Simulation summary

r²SCAN predicts that the (130) face of N1 Ti4 (#65) has a surface energy γ of 2.11 J/m^2.